First-principles data

Q: What does LAK on r2SCAN geometries give for an O atom (bonded to 3 In and 1 Zn at 2.08 to 2.25 Å) in amorphous multicomponent oxide with In, Ga and Zn cations in a mole ratio of 2:1:1 (defect-free, melt-quenched sample 4) (remark: such values missed their lab check; a learned potential made the glass)?
A: The nuclear quadrupole coupling constant C_Q of ¹⁷O is -2.46 MHz.

Q: What does r2SCAN+rVV10 give for single Zn atom on suspended single-layer 1H-MoSe2 with one V_Se in the top face (adsorption minimum, atom coming from beneath the sheet) (remark: this method missed its lab check)?
A: The out-of-plane position relative to the sheet centre plane is -4.35 angstrom.

Q: What does RPBE//rev-vdW-DF2 give for the reaction Al(CH2CHCH2)* → Al* + CH2CHCH2* on Al/Co-terminated CoAl(110) (remark: this method puts whole depositions too far uphill)?
A: The reaction energy relative to isolated adsorbed species, without coadsorbate interactions is 0.25 eV.

Task: estimate the rev-vdW-DF2 result for the reaction SiI3N(CH3)2* → N(CH3)2* + SiI3* on Si-terminated tetragonal WSi2(112) (remark: not checked against measurements).
Answer: reaction energy relative to isolated adsorbed species, without coadsorbate interactions -1.17 eV

Q: What does GGA-PBEsol give for the band of the Si-O stretch of OH bonded to Si (mixed with the motion of the slab's own bonds; 3 modes per cell) on amorphous SiO2 slab bearing 4.1 OH per square nanometer of surface (1.5 nm² per periodic cell) (remark: one small patch, and a learned potential made the glass)?
A: The mean bond length ⟨r⟩ of the stretching bonds is 1.636 angstrom.

Q: What does optB88-vdW//rev-vdW-DF2 give for the surface reaction WCl5_ads → WCl4_ads + Cl_ads on single-crystal W(110) (remark: this method puts whole depositions too far uphill)?
A: The reaction energy relative to isolated adsorbed species, without coadsorbate interactions is -0.84 eV.

Q: What does harmonic transition-state theory on RPBE//rev-vdW-DF2 give for the reaction Ti(N(CH3)2)(NH2)* → Ti(N(CH3)2)(NH)* + H* on N/Ti-terminated TiN(100) (remark: the barrier may be too low, as DFT didn't follow the whole path)?
A: The log10(k_1/s⁻¹), forward step, T = 200 °C is 5.3, the log10(k_1/s⁻¹), forward step, T = 300 °C is 6.6, the log10(k_1/s⁻¹), forward step, T = 400 °C is 7.6 and the log10 k_b (s⁻¹ per site, unit coverages) at 300 °C is 10.7.

Task: estimate the HISS result for Si incorporated on the Hf sublattice (SiHf) in monoclinic HfO2 [P2_1/c, #14] (M_tot = 0 μ_B at q = 0, M_tot = 1 μ_B at q = -1, metastable state at q = 0) (remark: other motions may carry the capture; one vibration describes it poorly; the host also self-traps holes; from an extrapolated curve; such barriers missed their lab check, and real ones can be far lower).
Answer: activation barrier for capture of a hole at charge -1, Marcus model 0.63 eV

Task: estimate the HSE06+rVV10 on r2SCAN+rVV10 geometries result for one Cr atom on substrate-free monolayer 1H-WSe2 with a W-centred vacancy including three of its first-shell Se atoms (cut from the top face) (adsorbed state reached from the upper face, periodic substrate layer of 77 atoms).
Answer: ε_HOMO relative to E_vac on the atom's side -5.48 eV and absolute LUMO level on the vacuum scale, atom side -4.86 eV

Task: estimate the PBEsol on r2SCAN+rVV10 geometries result for a polar o-phase (Pca21) Hf0.5Zr0.5O2 (010) film with 6 layers of metal ions and vacuum on both sides (clean 1×2 slab, polar axis along c, alternating Hf/Zr layers) (remark: not checked against measurements; it may have no barrier to the lower form; only metastable).
Answer: surface energy per unit area (mean of both faces) 1.80 J m⁻², energy with respect to the bulk monoclinic (P21/c) phase 553.9 meV per cation and magnitude of the vacuum-level step across the film 0.00 eV

Task: estimate the HSE result for a Si dangling bond (backed by three Si, a centre of the Pb family) near the interface of HfO2/SiO2 on Si(110) (0.8 Å into the Si from interface 1, the upper (110) face of Si against SiO2) (remark: one site in one model; shallow levels aren't counted).
Answer: stable charge state at the Si VBM 1 e and q at E_F = E_CBM of Si -1 e

Task: estimate the ωB97X-D3(BJ) result for an intermediate of the gas-phase reaction Mo(MeCp)(CO)2(NO) + Si(NH2)4 → Mo(NH2)(CO)2(NO) + Si(NH2)3(cyclo[C(CH3)CHCHCHCH]) (singlet, with both the old and the new bonds; second reactant: a molecular model of an amino group; surface modeled: silicon nitride).
Answer: r(Mo–C) of the scissile bond 2.48 angstrom, Mo-C Mayer bond order (bond broken by the reaction) 0.78, r(Si–N) of the scissile bond 1.99 angstrom, Si-N Mayer bond order (bond broken by the reaction) 0.73, Mo–N distance (bond formed in the reaction) 2.20 angstrom and Mayer bond index of the Mo-N bond that the reaction creates 0.52

Q: What does ωB97X-D3(BJ) give for the ligand redistribution InF3(g) + Al(CH3)2Cl(g) → InClF2(g) + Al(CH3)2F(g)?
A: The ΔS_rxn at 298 K and 1 bar is 9.6 J/(mol K) and the zero-point energy difference (products minus reactants) is 0.5 kJ mol⁻¹.

Task: estimate the HSE06 on r2SCAN geometries result for an In atom (bonded to 5 O at 1.99 to 2.31 Å) in amorphous In-Ga-Zn oxide (In:Ga:Zn = 4:2:3) (defect-free, quenched sample 5) (remark: such values missed their lab check, which had only other elements; a learned potential made the glass).
Answer: quadrupole coupling constant C_Q of ¹¹⁵In -238 MHz

Q: What does r2SCAN with semicore states give for a Zn atom (bonded to 4 O at 1.92 to 2.12 Å) in non-crystalline InGaZnO4 (defect-free, melt-quenched sample 5) (remark: such values missed their lab check; a learned potential made the glass)?
A: The ⁶⁷Zn quadrupolar coupling constant C_Q is 24.0 MHz.

Q: What does ωB97X-D3(BJ) give for gaseous W(NtBu)2(NMe2)⁻ (singlet, anion of: bis(tert-butylimido)(dimethylamido)tungsten)?
A: The zero-point vibrational energy is 9.100 eV.